Relaxed structures from a DFT study of interstitial H in amorphous In2O3 (in cells of 150 atoms)

They can include metastable forms and reference structures, such as a clean host or a free molecule. Learned potentials proposed many of the starting structures, and made any amorphous part.

A periodic cell (HIn60O90, charge +1), relaxed in r2SCAN:
151
Lattice="12.4864 0 0 0 12.4864 0 0 0 12.4864" pbc="T T T"
O 1.784 10.878 0.006
In 8.313 3.118 0.249
O 6.205 3.874 0.33
In 11.256 4.889 0.313
O 4.661 0.082 0.41
O 9.051 5.159 0.436
In 2.529 0.332 0.552
O 3.315 4.611 0.738
In 11.806 1.66 0.913
In 2.689 6.574 0.904
O 11.152 6.942 0.929
O 6.717 7.156 0.926
O 9.793 12.255 1.127
In 4.953 2.284 1.155
In 8.902 7.126 1.216
O 1.35 8.126 1.154
O 12.415 3.699 1.606
O 3.896 9.865 1.663
In 10.712 10.458 1.71
In 5.987 5.398 1.882
In 5.604 8.691 1.873
O 2.979 1.933 2.041
O 9.142 9.041 1.955
O 6.824 11.152 2.006
In 7.967 0.605 2.168
O 8.339 2.744 2.252
O 4.388 6.868 2.254
In 1.85 9.933 2.307
O 12.209 0.655 2.617
In 4.745 11.74 2.639
O 2.505 11.934 2.58
O 5.85 1.153 2.748
In 2.852 3.971 2.653
In 12.452 7.336 2.685
O 12.284 9.549 2.73
O 4.985 3.816 2.85
O 1.731 5.864 2.906
O 7.771 5.782 3.012
O 10.832 5.805 3.312
In 8.353 10.004 3.61
In 1.567 1.029 3.657
In 12.284 4.293 3.677
O 6.602 8.665 3.728
In 8.973 4.128 3.761
O 10.286 11.098 3.766
O 2.421 8.699 3.922
O 8.587 0.686 4.133
O 1.594 3.21 4.088
In 10.675 0.732 4.231
In 3.382 6.904 4.157
In 6.01 2.57 4.332
O 10.686 3.013 4.335
O 4.553 11.071 4.623
In 7.171 6.777 4.814
O 12.399 7.74 4.787
In 11.592 9.799 4.847
O 5.189 6.269 4.99
O 9.657 8.645 4.98
O 12.48 1.247 5.215
O 7.718 3.308 5.227
O 0.795 10.988 5.213
In 10.592 6.687 5.29
O 7.667 10.78 5.413
O 2.754 1.056 5.518
O 8.836 5.66 5.62
In 5.843 9.652 5.554
O 4.704 3.483 5.668
O 12.099 4.973 5.748
O 2.589 5.672 5.771
In 2.334 9.662 5.751
In 2.637 3.245 5.923
O 6.004 1.102 5.977
In 8.046 0.639 6.193
O 4.115 8.613 6.207
In 4.408 12.323 6.321
In 11.526 2.863 6.435
O 10.147 1.027 6.509
In 0.856 6.595 6.535
O 7.153 8.122 6.472
In 1.015 0.135 6.602
In 8.915 9.642 6.732
In 4.454 5.67 6.881
O 10.956 10.347 6.993
O 1.046 2.822 7.231
In 8.381 4.265 7.181
O 11.285 7.282 7.245
O 2.681 11.332 7.15
O 1.395 8.523 7.269
In 5.534 2.852 7.527
O 6.432 5.21 7.54
O 5.513 10.672 7.537
O 7.622 2.344 7.783
O 3.554 3.888 7.852
O 8.376 11.738 7.857
H 3.293 1.56 8.037
O 10.469 3.839 8.027
O 4.136 1.099 8.149
In 10.453 12.191 8.231
In 7.274 7.132 8.326
In 4.444 8.879 8.267
In 12.102 9.047 8.262
O 12.414 0.569 8.365
O 3.894 6.9 8.533
O 0.849 5.934 8.676
O 8.869 5.884 8.727
O 8.61 8.985 8.674
In 1.68 4.033 8.791
In 11.072 6.022 8.858
In 7.037 10.647 9.104
In 2.498 11.131 9.163
O 0.587 10.58 9.301
O 6.184 8.565 9.433
O 5.687 2.75 9.692
O 9.647 1.131 9.814
In 7.561 1.676 9.78
O 11.326 7.952 9.976
O 3.915 9.998 9.987
O 10.555 10.956 10.017
In 10.503 3.095 10.081
In 2.483 6.783 10.052
O 0.322 3.187 10.203
O 6.218 12.439 10.162
In 0.573 1.135 10.281
O 2.516 0.325 10.367
In 4.477 1.096 10.354
O 2.962 4.729 10.425
O 8.379 3.442 10.63
O 6.394 5.831 10.552
In 9.585 9.149 10.579
O 10.71 5.143 10.709
In 8.517 5.573 10.83
O 1.585 8.475 10.86
In 5.024 4.296 10.986
O 8.096 10.745 11.097
In 0.006 10.722 11.246
In 6.158 7.73 11.398
O 8.501 7.619 11.493
In 9.602 12.299 11.505
O 11.792 0.188 11.691
O 3.928 2.519 11.761
O 3.915 7.345 11.759
In 12.411 7.709 11.899
In 1.831 3.763 11.99
In 3.36 9.437 11.957
O 0.879 5.72 12.1
O 1.21 1.796 12.345
O 10.492 2.78 12.265
O 5.62 9.559 12.278
O 11.19 9.552 12.311
In 6.491 11.503 12.281
O 7.68 0.971 12.386

A periodic cell (HIn60O90, charge +1), relaxed in HSE06:
151
Lattice="12.4864 0 0 0 12.4864 0 0 0 12.4864" pbc="T T T"
In 8.324 3.116 0.261
In 11.246 4.905 0.306
O 6.209 3.841 0.363
O 9.039 5.178 0.429
O 4.661 0.056 0.465
In 2.537 0.32 0.571
O 3.287 4.596 0.718
In 11.836 1.695 0.893
In 2.689 6.562 0.898
O 11.144 6.955 0.889
O 6.744 7.144 0.937
In 8.925 7.179 1.102
O 9.788 12.215 1.117
In 4.956 2.257 1.172
O 1.355 8.107 1.181
O 12.399 3.717 1.601
O 3.897 9.841 1.662
In 10.722 10.448 1.714
In 5.994 5.373 1.877
In 5.586 8.648 1.872
O 9.164 9.03 1.954
O 6.838 11.179 1.983
O 2.976 1.914 2.052
In 7.983 0.582 2.187
O 8.394 2.697 2.239
O 4.398 6.833 2.244
In 1.876 9.902 2.346
O 12.212 0.704 2.603
In 2.84 3.953 2.63
In 4.765 11.727 2.631
O 2.494 11.914 2.583
In 12.451 7.335 2.686
O 12.303 9.547 2.726
O 5.861 1.156 2.765
O 4.957 3.804 2.85
O 1.769 5.854 2.897
O 7.697 5.661 3.086
O 10.926 5.863 3.3
In 8.377 9.938 3.616
In 1.573 1.029 3.653
In 12.271 4.283 3.673
O 6.598 8.635 3.709
In 8.911 4.042 3.801
O 10.307 11.08 3.763
O 2.469 8.694 3.958
O 8.633 0.676 4.148
O 1.59 3.215 4.08
In 3.358 6.863 4.137
In 10.7 0.723 4.215
In 5.951 2.558 4.346
O 10.676 3.028 4.339
O 4.602 11.094 4.615
In 7.135 6.733 4.823
O 12.41 7.746 4.795
In 11.607 9.787 4.843
O 5.145 6.302 5.028
O 9.69 8.639 4.988
O 12.481 1.228 5.204
O 0.801 10.954 5.246
O 7.692 3.212 5.266
In 10.594 6.675 5.276
O 7.668 10.73 5.372
O 2.747 1.055 5.52
In 5.852 9.644 5.54
O 8.843 5.617 5.6
O 4.681 3.481 5.679
O 12.091 4.966 5.741
O 2.569 5.681 5.784
In 2.328 9.633 5.792
In 2.616 3.252 5.921
O 6.001 1.108 5.998
In 8.074 0.799 6.198
O 4.132 8.673 6.261
In 4.42 12.313 6.321
In 11.517 2.882 6.434
O 7.178 8.111 6.435
O 10.172 1.095 6.542
In 0.835 6.587 6.536
In 1.022 0.125 6.587
In 8.925 9.685 6.701
In 4.427 5.694 6.905
O 10.952 10.356 7.003
O 1.027 2.832 7.224
In 8.37 4.301 7.213
O 11.271 7.259 7.244
O 2.691 11.335 7.163
O 1.364 8.505 7.272
In 5.516 2.864 7.524
O 6.431 5.262 7.522
O 5.55 10.682 7.549
O 7.606 2.398 7.814
O 3.53 3.907 7.841
O 8.387 11.797 7.804
H 3.288 1.547 8.007
O 10.457 3.86 8.038
O 4.145 1.125 8.121
In 12.082 9.038 8.248
In 10.45 12.214 8.231
In 7.297 7.182 8.292
In 4.481 8.904 8.297
O 12.449 0.503 8.37
O 3.889 6.931 8.539
O 8.602 9.047 8.639
O 0.84 5.928 8.678
O 8.849 5.913 8.74
In 1.664 4.037 8.781
In 11.064 6.027 8.867
In 7.067 10.704 9.075
In 2.459 11.118 9.165
O 0.582 10.507 9.348
O 6.209 8.553 9.441
O 5.671 2.771 9.679
O 9.632 1.152 9.82
In 7.547 1.702 9.798
In 2.498 6.768 10.048
O 11.307 7.967 9.966
O 3.883 9.997 9.986
O 10.536 10.993 10.03
In 10.489 3.106 10.085
O 0.319 3.176 10.188
O 6.214 12.472 10.166
O 2.52 0.347 10.298
In 0.585 1.141 10.268
In 4.469 1.112 10.313
O 2.956 4.713 10.424
In 9.578 9.177 10.542
O 6.372 5.805 10.63
O 8.371 3.446 10.651
O 10.687 5.145 10.702
In 8.49 5.569 10.825
O 1.605 8.418 10.887
In 5.016 4.269 11.024
O 8.079 10.764 11.065
In 12.469 10.76 11.261
In 6.145 7.724 11.401
O 8.502 7.637 11.451
In 9.586 12.321 11.511
O 11.794 0.225 11.677
O 3.971 2.485 11.772
O 3.921 7.347 11.778
In 12.415 7.719 11.891
In 1.806 3.776 11.973
In 3.357 9.43 11.954
O 0.853 5.708 12.104
O 1.241 1.8 12.336
O 10.502 2.8 12.262
O 5.625 9.547 12.289
O 11.203 9.561 12.309
In 6.493 11.498 12.285
O 7.704 0.967 12.379
O 1.802 10.895 12.443

A periodic cell (HIn60O90, charge +1), relaxed in r2SCAN:
151
Lattice="12.4864 0 0 0 12.4864 0 0 0 12.4864" pbc="T T T"
O 1.842 10.85 0.142
In 8.261 3.068 0.219
O 7.226 1.125 0.286
O 6.225 3.91 0.342
In 11.073 4.877 0.337
O 8.944 5.165 0.409
In 2.579 0.365 0.575
O 4.667 12.43 0.581
O 3.288 4.635 0.733
In 11.745 1.647 0.91
In 2.718 6.617 0.929
O 11.101 6.939 0.886
O 6.696 7.185 0.922
O 9.794 12.353 1.023
In 5.166 2.131 1.15
In 8.856 7.175 1.171
O 1.307 8.095 1.176
O 12.45 3.797 1.477
In 10.674 10.495 1.633
O 3.914 9.825 1.714
In 6.013 5.392 1.868
In 5.612 8.687 1.929
O 9.123 9.079 1.927
O 3.056 1.895 2.087
O 6.896 11.133 2.129
O 8.53 2.755 2.228
In 7.953 0.658 2.268
O 4.405 6.836 2.27
In 1.839 9.93 2.3
O 12.201 0.73 2.636
In 2.951 3.916 2.646
O 2.495 11.915 2.636
In 12.435 7.341 2.663
O 12.239 9.553 2.655
In 4.734 11.717 2.705
O 5.051 3.798 2.844
O 5.854 1.123 2.915
O 1.722 5.797 2.914
O 7.782 5.817 2.995
O 10.85 5.79 3.258
In 1.591 1.053 3.631
In 12.367 4.345 3.615
In 8.317 10.066 3.606
In 8.993 4.157 3.732
O 10.264 11.137 3.689
O 6.619 8.669 3.78
O 2.438 8.619 3.874
O 1.615 3.209 4.087
O 8.616 0.717 4.206
In 10.695 0.751 4.229
In 3.364 6.811 4.164
O 10.742 3.043 4.295
In 5.951 2.614 4.403
In 11.569 9.785 4.741
O 4.592 11.021 4.676
In 7.128 6.734 4.819
O 12.405 7.737 4.754
O 9.697 8.634 4.877
O 5.16 6.184 4.997
O 0.818 10.858 5.082
O 7.702 3.361 5.175
O 12.475 1.211 5.261
In 10.609 6.677 5.257
O 2.718 1.031 5.533
O 8.848 5.669 5.593
In 5.884 9.636 5.636
O 7.769 10.78 5.552
O 4.625 3.456 5.74
O 12.079 5.028 5.71
In 2.366 9.53 5.705
O 2.544 5.656 5.821
O 5.943 1.092 6.016
In 2.549 3.179 5.992
In 8.005 0.702 6.217
O 4.159 8.524 6.254
In 11.412 2.987 6.361
O 7.238 8.106 6.447
In 4.379 12.285 6.369
In 1.039 12.412 6.451
O 10.138 1.081 6.559
In 0.821 6.606 6.58
In 9.007 9.451 6.68
In 4.401 5.643 6.933
O 10.949 10.431 6.941
O 2.671 11.177 7.029
In 8.257 4.338 7.164
O 11.213 7.391 7.229
O 0.861 2.931 7.278
O 1.367 8.519 7.267
O 6.407 5.399 7.515
In 5.298 2.605 7.588
O 5.488 10.622 7.567
O 7.526 2.441 7.691
O 3.47 3.85 7.881
H 0.393 1.69 7.958
O 10.393 3.901 8.009
O 8.182 12.19 8.152
In 10.383 12.222 8.176
O 0.179 0.748 8.32
O 4.025 0.798 8.294
In 7.207 7.195 8.344
In 4.312 8.855 8.332
In 12.154 9.199 8.288
O 3.749 6.877 8.609
O 0.764 5.94 8.704
O 8.822 5.96 8.741
O 8.534 9.152 8.662
In 11.009 6.098 8.843
In 1.649 4.063 8.859
In 2.736 11.497 9.043
In 6.981 10.694 9.115
O 0.777 10.807 9.189
O 6.119 8.584 9.457
In 7.646 1.55 9.565
O 5.71 2.713 9.668
O 9.808 1.13 9.846
O 10.671 10.896 9.803
O 11.321 8.007 9.935
O 3.857 10.09 9.969
In 10.505 3.138 10.059
O 0.281 3.15 10.223
In 2.373 6.773 10.186
O 6.283 12.419 10.313
In 0.66 1.129 10.431
In 4.527 1.088 10.357
O 2.939 4.647 10.479
In 9.586 9.158 10.543
O 8.361 3.349 10.583
O 6.323 5.811 10.585
O 2.551 0.287 10.678
O 10.672 5.175 10.714
In 8.432 5.53 10.803
O 1.48 8.622 10.87
In 4.996 4.222 11.027
In 0.297 10.582 11.177
O 8.222 10.798 11.158
O 8.476 7.621 11.441
In 6.121 7.732 11.407
In 9.858 12.157 11.397
O 11.943 0.041 11.715
O 3.865 7.448 11.761
O 4.043 2.426 11.856
O 1.028 5.902 11.91
In 12.355 7.728 11.901
In 3.45 9.56 11.966
In 1.709 3.845 12.089
O 11.195 9.66 12.207
O 10.461 2.773 12.253
O 5.675 9.596 12.296
O 1.192 1.848 12.447
In 6.573 11.525 12.375

A periodic cell (HIn60O90, charge +1), relaxed in HSE06:
151
Lattice="12.4864 0 0 0 12.4864 0 0 0 12.4864" pbc="T T T"
O 1.881 10.849 0.146
In 8.256 3.05 0.239
O 7.227 1.109 0.333
O 6.223 3.869 0.371
In 11.017 4.882 0.357
O 8.909 5.186 0.416
In 2.602 0.367 0.574
O 4.68 12.388 0.616
O 3.248 4.614 0.695
O 11.084 6.95 0.834
In 11.762 1.646 0.872
In 2.717 6.601 0.919
O 6.726 7.162 0.935
In 8.878 7.251 1.028
O 9.834 12.342 0.994
In 5.196 2.081 1.162
O 1.311 8.068 1.203
O 12.446 3.829 1.434
In 10.694 10.496 1.621
O 3.93 9.799 1.727
In 6.022 5.356 1.864
In 5.586 8.618 1.936
O 9.147 9.082 1.899
O 3.058 1.866 2.091
O 6.94 11.152 2.129
O 8.569 2.717 2.228
In 7.959 0.644 2.309
O 4.408 6.785 2.254
In 1.865 9.905 2.32
O 12.22 0.783 2.614
In 2.938 3.888 2.599
O 12.261 9.552 2.641
O 2.498 11.894 2.643
In 12.431 7.342 2.662
In 4.747 11.691 2.712
O 5.018 3.779 2.843
O 5.858 1.111 2.945
O 1.758 5.772 2.9
O 7.685 5.659 3.098
O 10.937 5.831 3.229
In 1.611 1.05 3.621
In 12.361 4.331 3.604
In 8.318 10.023 3.573
O 10.289 11.114 3.667
In 8.929 4.058 3.791
O 6.61 8.62 3.754
O 2.483 8.619 3.905
O 1.612 3.211 4.064
In 3.327 6.768 4.144
O 8.684 0.681 4.229
In 10.739 0.733 4.195
O 10.739 3.055 4.306
In 5.865 2.607 4.414
In 11.578 9.764 4.722
O 4.641 11.045 4.683
In 7.084 6.69 4.831
O 12.413 7.733 4.753
O 9.73 8.598 4.855
O 5.104 6.22 5.034
O 0.813 10.817 5.128
O 12.482 1.18 5.239
O 7.692 3.177 5.22
In 10.604 6.651 5.235
O 2.732 1.046 5.526
O 7.754 10.678 5.477
O 8.848 5.588 5.574
In 5.891 9.619 5.619
O 12.068 5.025 5.696
In 2.357 9.498 5.746
O 4.602 3.479 5.756
O 2.514 5.675 5.842
In 2.534 3.204 5.975
O 5.933 1.137 6.072
In 8.046 1.057 6.202
O 4.171 8.57 6.311
In 11.414 3.017 6.377
O 7.263 8.074 6.416
In 4.416 12.273 6.387
In 1.075 12.415 6.424
O 10.17 1.185 6.62
In 0.784 6.607 6.586
In 9.002 9.447 6.62
O 10.91 10.437 6.936
In 4.368 5.683 6.962
O 2.692 11.18 7.027
In 8.262 4.423 7.246
O 11.183 7.357 7.222
O 0.86 2.961 7.257
O 1.314 8.513 7.27
O 6.4 5.474 7.503
In 5.251 2.619 7.607
O 5.524 10.623 7.573
O 7.508 2.565 7.757
H 0.474 1.682 7.942
O 3.451 3.876 7.874
O 10.395 3.945 8.039
In 10.307 12.232 8.148
O 8.144 12.312 8.096
O 0.298 0.747 8.305
O 4.028 0.79 8.298
In 7.218 7.255 8.326
In 12.12 9.22 8.272
In 4.348 8.88 8.367
O 3.73 6.914 8.629
O 8.512 9.216 8.613
O 0.749 5.94 8.71
O 8.796 5.998 8.77
In 1.634 4.075 8.85
In 11.004 6.105 8.863
In 2.703 11.493 9.035
In 7.012 10.769 9.071
O 0.762 10.783 9.209
O 6.134 8.578 9.48
In 7.637 1.573 9.572
O 5.679 2.712 9.671
O 10.63 10.923 9.758
O 9.796 1.145 9.858
O 11.301 8.031 9.915
O 3.838 10.108 9.974
In 10.497 3.144 10.073
O 0.271 3.143 10.211
In 2.369 6.774 10.194
In 4.535 1.063 10.346
O 6.306 12.434 10.326
In 0.687 1.136 10.417
O 2.918 4.619 10.479
In 9.572 9.185 10.49
O 8.351 3.345 10.614
O 2.561 0.279 10.67
O 10.642 5.176 10.724
O 6.288 5.772 10.667
In 8.39 5.512 10.807
O 1.478 8.618 10.891
In 4.96 4.181 11.07
O 8.232 10.813 11.143
In 0.343 10.579 11.198
O 8.47 7.634 11.386
In 6.099 7.715 11.413
In 9.888 12.15 11.381
O 11.971 0.043 11.678
O 3.86 7.463 11.775
O 4.091 2.358 11.879
O 1.043 5.937 11.875
In 12.353 7.738 11.888
In 3.48 9.571 11.974
In 1.636 3.877 12.074
O 11.211 9.683 12.182
O 10.454 2.781 12.263
O 5.691 9.577 12.317
O 1.21 1.856 12.434
In 6.6 11.507 12.392

A periodic cell (HIn60O90, charge +1), relaxed in r2SCAN:
151
Lattice="12.4864 0 0 0 12.4864 0 0 0 12.4864" pbc="T T T"
O 1.842 10.852 0.138
In 8.28 3.105 0.235
O 7.198 1.155 0.26
O 6.229 3.951 0.334
In 11.237 4.859 0.304
O 9.035 5.155 0.396
O 4.605 0.032 0.503
In 2.5 0.411 0.515
O 3.427 4.75 0.819
In 11.77 1.677 0.904
O 11.108 6.925 0.932
O 6.703 7.211 0.926
In 2.752 6.682 1.014
O 9.704 12.297 1.037
In 5.115 2.197 1.126
In 8.884 7.133 1.223
O 1.289 8.103 1.171
O 12.374 3.69 1.63
O 3.909 9.857 1.708
In 10.655 10.483 1.659
O 2.929 2.026 1.938
In 5.972 5.439 1.879
In 5.678 8.78 1.918
O 9.098 9.069 1.954
O 6.808 11.105 2.099
In 7.915 0.657 2.229
O 8.487 2.762 2.24
O 4.439 6.95 2.328
In 1.822 9.977 2.283
O 12.162 0.695 2.621
O 2.473 11.992 2.594
In 2.961 4.003 2.727
In 12.448 7.355 2.703
O 12.241 9.577 2.686
In 4.69 11.749 2.672
O 5.058 3.802 2.848
O 5.792 1.137 2.868
O 1.778 5.867 2.95
O 7.794 5.845 2.972
O 10.866 5.831 3.308
In 1.531 1.082 3.638
In 8.328 10.077 3.633
In 8.984 4.181 3.729
In 12.322 4.324 3.674
O 10.246 11.144 3.715
O 6.632 8.7 3.798
O 2.387 8.703 3.88
O 1.622 3.233 4.103
O 8.541 0.696 4.168
In 10.639 0.773 4.24
In 3.415 6.955 4.238
O 10.686 3.058 4.349
In 5.979 2.596 4.384
O 4.569 11.06 4.656
In 7.169 6.774 4.817
O 12.415 7.78 4.796
In 11.561 9.819 4.785
O 9.679 8.634 4.904
O 5.207 6.195 4.979
O 12.451 1.294 5.239
O 7.681 3.409 5.166
O 0.753 10.982 5.152
In 10.626 6.687 5.293
O 2.684 1.058 5.526
O 8.85 5.697 5.604
In 5.858 9.669 5.616
O 7.759 10.789 5.577
O 4.642 3.448 5.719
O 12.092 5.039 5.745
In 2.292 9.627 5.713
O 2.588 5.696 5.838
O 5.939 1.072 5.988
In 2.58 3.194 5.991
In 7.981 0.59 6.208
O 4.101 8.559 6.165
In 4.324 12.319 6.344
In 11.464 2.929 6.397
O 10.082 0.999 6.482
O 7.186 8.121 6.479
In 0.964 0.074 6.565
In 0.85 6.634 6.585
In 8.984 9.434 6.71
In 4.478 5.605 6.889
O 10.924 10.375 6.973
O 2.619 11.25 7.048
In 8.282 4.302 7.138
O 0.951 3.034 7.284
O 11.261 7.381 7.257
O 1.39 8.554 7.305
O 6.45 5.359 7.532
In 5.345 2.578 7.572
O 5.455 10.617 7.564
O 7.531 2.397 7.69
O 3.6 3.862 7.908
O 10.359 3.842 7.975
O 8.174 12.134 8.167
In 10.395 12.202 8.177
O 12.369 0.628 8.292
O 4.043 0.817 8.287
In 4.342 8.841 8.262
In 12.161 9.212 8.329
In 7.22 7.162 8.369
O 3.823 6.863 8.56
O 0.829 5.985 8.746
O 8.859 5.952 8.749
O 8.54 9.105 8.689
H 0.089 2.675 8.772
In 1.801 4.165 8.832
In 11.038 6.09 8.848
In 6.973 10.658 9.13
In 2.786 11.455 9.059
O 0.822 10.784 9.302
O 6.118 8.582 9.453
In 7.612 1.506 9.574
O 5.721 2.7 9.681
O 0.121 2.931 9.733
O 10.677 10.86 9.846
O 9.731 1.09 9.883
In 10.374 3.108 10.04
O 11.336 7.983 9.965
O 3.83 9.99 9.959
In 2.468 6.858 10.14
In 0.55 0.911 10.279
O 6.222 12.408 10.3
In 4.488 1.125 10.363
O 2.967 4.756 10.506
O 6.381 5.863 10.54
O 8.3 3.364 10.593
In 9.594 9.142 10.567
O 2.536 0.299 10.652
O 10.712 5.122 10.673
In 8.493 5.554 10.82
O 1.47 8.537 10.913
In 5.094 4.273 10.969
O 8.182 10.788 11.146
In 0.258 10.509 11.248
In 6.163 7.763 11.416
In 9.833 12.126 11.422
O 8.49 7.622 11.472
O 3.98 2.557 11.806
O 3.874 7.452 11.783
O 11.926 12.481 11.782
In 12.357 7.632 11.919
In 3.468 9.568 11.984
O 0.84 5.645 12.096
O 1.107 1.924 12.21
O 10.487 2.774 12.216
In 1.991 3.791 12.177
O 5.667 9.625 12.28
O 11.174 9.597 12.257
In 6.538 11.566 12.348

A periodic cell (HIn60O90, charge +1), relaxed in HSE06:
151
Lattice="12.4864 0 0 0 12.4864 0 0 0 12.4864" pbc="T T T"
O 1.875 10.843 0.125
In 8.279 3.098 0.239
O 7.199 1.149 0.287
In 11.22 4.856 0.292
O 6.222 3.93 0.357
O 9.023 5.157 0.382
O 4.608 0.017 0.531
In 2.518 0.405 0.521
O 3.387 4.746 0.795
In 11.791 1.7 0.897
O 11.097 6.922 0.908
O 6.721 7.21 0.933
In 2.793 6.693 1.031
O 9.699 12.254 1.02
In 5.12 2.18 1.127
In 8.893 7.147 1.173
O 1.299 8.069 1.189
O 12.337 3.697 1.642
O 3.926 9.844 1.718
In 10.656 10.462 1.654
O 2.93 2.007 1.95
In 5.992 5.426 1.881
In 5.685 8.762 1.926
O 9.112 9.051 1.962
O 6.824 11.123 2.101
In 7.916 0.654 2.241
O 8.515 2.749 2.229
O 4.47 6.934 2.331
In 1.846 9.956 2.297
O 12.162 0.739 2.622
O 2.469 11.978 2.593
In 2.95 3.991 2.701
In 12.446 7.348 2.697
O 12.261 9.579 2.672
In 4.703 11.747 2.677
O 5.036 3.811 2.847
O 5.792 1.147 2.872
O 1.841 5.87 2.947
O 7.773 5.812 2.997
O 10.926 5.861 3.303
In 1.538 1.085 3.629
In 8.343 10.061 3.63
In 8.937 4.142 3.745
In 12.294 4.298 3.68
O 10.261 11.132 3.707
O 6.638 8.706 3.797
O 2.429 8.717 3.911
O 1.618 3.241 4.093
O 8.569 0.7 4.167
In 10.65 0.767 4.24
In 3.397 6.931 4.225
In 5.935 2.595 4.388
O 10.659 3.069 4.367
O 4.612 11.097 4.664
In 7.149 6.767 4.821
O 12.416 7.78 4.786
In 11.574 9.809 4.771
O 9.704 8.64 4.911
O 5.183 6.237 5.014
O 12.444 1.294 5.235
O 7.635 3.403 5.169
O 0.749 10.957 5.192
In 10.624 6.681 5.279
O 2.671 1.058 5.52
O 8.845 5.689 5.588
In 5.87 9.69 5.618
O 7.773 10.79 5.556
O 4.614 3.434 5.725
O 12.086 5.031 5.737
In 2.29 9.613 5.751
O 2.579 5.722 5.853
O 5.945 1.075 5.987
In 2.56 3.194 5.986
In 7.987 0.616 6.201
O 4.119 8.625 6.215
In 11.447 2.935 6.4
In 4.328 12.328 6.353
O 10.087 1.002 6.492
O 7.209 8.137 6.455
In 0.965 0.078 6.551
In 0.829 6.628 6.579
In 8.991 9.46 6.691
In 4.46 5.628 6.91
O 10.918 10.373 6.992
In 8.256 4.32 7.135
O 2.624 11.267 7.064
O 11.25 7.349 7.248
O 0.936 3.035 7.281
O 1.35 8.542 7.292
O 6.45 5.416 7.519
In 5.325 2.58 7.567
O 5.502 10.63 7.583
O 7.508 2.426 7.693
O 3.577 3.885 7.893
O 10.332 3.833 7.969
O 8.182 12.165 8.154
In 10.4 12.207 8.182
O 12.404 0.579 8.305
O 4.064 0.848 8.261
In 7.253 7.203 8.339
In 4.4 8.864 8.285
In 12.142 9.194 8.319
O 3.828 6.9 8.563
O 0.82 5.985 8.739
O 8.547 9.132 8.666
H 0.103 2.661 8.759
In 1.785 4.181 8.815
O 8.842 5.96 8.754
In 11.022 6.094 8.852
In 7.005 10.693 9.13
In 2.731 11.415 9.071
O 0.801 10.716 9.33
O 6.154 8.576 9.466
In 7.607 1.525 9.56
O 5.706 2.718 9.67
O 0.118 2.913 9.719
O 9.72 1.097 9.891
O 10.649 10.88 9.857
In 10.362 3.107 10.034
O 11.319 7.988 9.954
O 3.818 9.986 9.962
In 2.488 6.866 10.128
In 0.553 0.916 10.288
In 4.484 1.131 10.325
O 6.229 12.437 10.307
O 2.954 4.759 10.495
In 9.59 9.153 10.55
O 2.536 0.3 10.616
O 8.294 3.353 10.608
O 6.362 5.843 10.603
O 10.678 5.112 10.652
In 8.47 5.544 10.812
O 1.464 8.489 10.93
In 5.087 4.253 10.991
O 8.173 10.799 11.132
In 0.267 10.5 11.276
In 6.175 7.761 11.422
In 9.84 12.13 11.421
O 8.495 7.625 11.452
O 3.995 2.533 11.804
O 3.878 7.466 11.796
O 11.943 12.481 11.777
In 12.355 7.606 11.909
In 3.501 9.573 11.993
In 1.964 3.808 12.146
O 0.757 5.587 12.067
O 1.131 1.925 12.216
O 10.496 2.772 12.209
O 5.683 9.623 12.291
O 11.185 9.588 12.252
In 6.549 11.571 12.353
